Simulation summary

formula & symmetry & case & theory & remark & result \\
\hline
Co & Fm$\bar{3}$m & (100) cleavage, cleaved between atomic layers spaced 1.73 Å apart & GGA-PBEsol & - & density of broken bonds 66.5 per nm²; longitudinal elastic stiffness along the plane's normal 346 GPa \\
TiO$_{2}$ & P4$_{2}$/mnm & (100) cleavage, tetragonal rutile structure, split between adjacent oxygen planes spaced 0.50 Å apart & r²SCAN & - & density of broken bonds 14.7 per nm²; longitudinal elastic stiffness along the plane's normal 291 GPa \\
Mo & Im$\bar{3}$m & (100) cleavage, cleaved between atomic layers spaced 1.58 Å apart & r²SCAN & - & density of broken bonds 60.4 per nm²; longitudinal elastic stiffness along the plane's normal 487 GPa \\
BaTiO3 & P4mm & cleavage on the (100) plane, tetragonal perovskite structure, cut between atomic planes 1.99 Å apart, with Ti and O outermost on one side and Ba and O on the other & r²SCAN & in r2SCAN the structure is unstable, or nearly so, even before it's strained & density of broken bonds 24.5 per nm² \\